DFT results

Calculations on thermal ALD of CoAl on Al/Co-terminated CoAl(110) from Co(Me-amd)2, then Al(CH3CH(CH2)CH3)3 (doses: 10 Pa for 2 s then 100 Pa for 10 s, with 5 s purges, Me-amd: N,N'-dimethylacetamidinate) with a mean-field microkinetic model on optB88-vdW//rev-vdW-DF2 (worse than guessing on published processes) (remark: this model missed its lab check; the model has no sink for the precursor's carbon, so any that stays limits growth; no growth of CoAl, with solid C favoured; that may be false, as this functional puts deposition too far uphill; not yet steady) yield a net Al atom uptake per ALD cycle at 100 °C of 0.00 atoms/nm² and a net Co atom uptake per ALD cycle at 100 °C of 0.014 atoms/nm².

Calculations on the elementary step Si₂* → 2Si* on the Mo(321) surface with harmonic transition-state theory on RPBE//rev-vdW-DF2 (remark: an adsorbate's atoms are at most weakly bonded to each other) yield a 200 °C forward rate constant, log10(k/s⁻¹) of 8.8, a 300 °C forward rate constant, log10(k/s⁻¹) of 9.5 and a 400 °C forward rate constant, log10(k/s⁻¹) of 9.9.

Calculations on one NO molecule in SiO₂ (amorphous) (lowest-energy interstitial site of one cell, centre 2.96 Å from the nearest pristine host atom, shortest contact with the host N···O 2.77 Å) with r2SCAN on r2SCAN+rVV10 geometries (remark: not checked against measurements; a learned potential made the glass; the search can miss sites where the gas takes an electron or reacts) yield a dissolution energy (referenced to the free gas, negative if favorable) of -0.12 eV.

Calculations on the reaction C2H4(g) → C2H4* (addition to dangling bonds; one C atom bonds to the bare site) at a bare C atom on otherwise H-covered diamond(111) (a neighbouring C bears H, 0.88 nm² cell) with HSE06-D3(BJ)//r2SCAN+rVV10 (remark: not checked against measurements) yield an adsorption energy of the reactant before it reacts (negative values mean binding) of -0.21 eV and an energy change on going from the separated reactants to the product of -0.68 eV.

Calculations on interstitial C in diamond cubic Si in Fd-3m (charge -1, spin 1/2, about Cs symmetry, nucleus: Si with 1 C at 1.80 Å and 3 Si at 2.33 to 2.44 Å, 3.02 Å from the atom with the most spin) with PBEsol on HSE06 geometries (remark: the isotropic part lacks core polarization) yield an A_iso(²⁹Si) of -63.5 MHz and a silicon-29 dipolar hyperfine coupling constant (A∥ − A_iso)/2 of -0.90 MHz.

Calculations on Y-doped wurtzite AlN with Y on 8.33% of cation sites ((0001) growth plane, +1% biaxial strain, disorder represented by a single quasi-random Al₄₄Y₄N₄₈ supercell) with r2SCAN+rVV10 yield a mean atomic charge of Al from Bader analysis of 2.49 e, a mean atomic charge of Y from Bader analysis of 1.98 e and a mean atomic charge of N from Bader analysis of -2.45 e.

With ωB97M-V//PBE0-D3(BJ), we obtain for the gas-phase reaction PtF4 → PtF3 + F (remark: not checked against measurements; spin-orbit coupling is treated only roughly) a bond dissociation enthalpy, ΔH_298 of 269.2 kJ mol⁻¹, a ΔrG (298 K, 1 bar) of 224 kJ mol⁻¹, a ΔrG (500 K, 1 bar) of 194 kJ mol⁻¹ and a ΔrG (700 K, 1 bar) of 164 kJ mol⁻¹.

With r2SCAN+rVV10, we obtain for HfO₂ (Pca2₁) doped with Ti at 6.25% of the cation sublattice ((001) growth plane, +2% biaxial strain, disorder represented by a single quasi-random Hf₃₀Ti₂O₆₄ supercell) a mean atomic charge of Ti from Bader analysis of 2.36 e, a mean atomic charge of Hf from Bader analysis of 2.74 e and a mean atomic charge of O from Bader analysis of -1.36 e.